Simulation summary

AgTi (Cmme, #67) (at the lattice parameters of MgTi) was studied in DFT (r2SCAN), where its electrical resistivity at 300 K equals 56.0 μΩ·cm.
HgZn4Te5 (R3m, #160) (+1.5% [1-100] uniaxial strain) was studied in DFT (r2SCAN) (remark: without LO-TO splitting), where its highest-frequency Γ mode without LO–TO splitting equals 194 cm^-1.
Hf2RuRh (Fm-3m) was studied in RPA@r2SCAN, where its formation energy equals -0.80 eV atom⁻¹.
Mg2OsRuO8 (P2) was studied in r2SCAN+rVV10, where its N(E) within ~0.4 eV of EF equals 0.306 states/eV per atom, its spin polarisation near the Fermi level equals -26.67 %, its largest on-site spin moment equals 1.415 Bohr magnetons and its mixing energy relative to MgRuO4 and MgOsO4 in the P2/c structure equals -59.07 meV atom⁻¹.
Au2SnGeTe4 (Fmm2, #42) was studied in DFT (PBEsol), where its formation energy equals 0.03 eV atom⁻¹.
Within DFT (r2SCAN), SrRu2O6 (P-31m, #162) (-4.5% isotropic strain within the (0001) plane) is found to have an ε⊥ (normal to the (0001) plane) of 7.008 %.
TiZr3Mo2C3 (P3m1, #156) was studied in DFT (r2SCAN), where its density equals 6.840 g cm⁻³, its mean distance to the closest neighbouring atom equals 2.202 Å, its lattice constant a equals 3.183 Å, its c equals 15.20 Å and its average nearest-neighbor distance at the 3-coordinate Zr site equals 2.274 Å.
InGaB2As3Sb (Cm, #8) was studied in DFT (r2SCAN), where its lowest optical phonon frequency at Γ (imaginary shown as negative) equals 40.48 cm^-1.